| compound | system | theory | remark | result |
|---|---|---|---|---|
| gas-phase reaction GeMe3(nPr) → GeMe3 + nPr | - | CCSD(T)//PBE0-D3(BJ) | - | ΔH_diss(298 K) of the bond 329.4 kJ/mol |
| gas-phase reaction HfCl3I → HfCl2I + Cl | - | CCSD(T)//PBE0-D3(BJ) | not checked against measurements | ΔH_diss(298 K) of the bond 501.2 kJ/mol |
| gas-phase reaction B(NH2)2(NMe2) → B(NH2)(NMe2) + NH2 | - | PBE0-D3(BJ) | not checked against measurements | ΔH_diss(298 K) of the bond 498.8 kJ/mol; reaction entropy change at 298 K, 1 bar 169 J/(mol K) |
| the gas-phase reaction SnMe3(iPr-amd) → SnMe3 + iPr-amd | iPr-amd: N,N'-diisopropylacetamidinato | CCSD(T)//PBE0-D3(BJ) | not checked against measurements | ΔH_diss(298 K) of the bond 312.2 kJ/mol |
| the gas-phase reaction SeH(tBu) → SeH + tBu | - | ωB97M-V//PBE0-D3(BJ) in PySCF | - | ΔH_diss(298 K) of the bond 249.2 kJ/mol |
| gas-phase reaction SiF3(OH) → SiF3 + OH | - | r²SCAN-D4//PBE0-D3(BJ) | not checked against measurements | ΔH_diss(298 K) of the bond 555.9 kJ/mol |
| the gas-phase reaction SiH3Cl → SiH2Cl + H | - | ωB97M-V//PBE0-D3(BJ) in PySCF | - | ΔH_diss(298 K) of the bond 386.0 kJ/mol |
| gas-phase reaction WCl3(NH2)3 → WCl2(NH2)3 + Cl | - | PBE0-D3(BJ) | - | ΔH_diss(298 K) of the bond 230.9 kJ/mol; reaction entropy change at 298 K, 1 bar 144 J/(mol K) |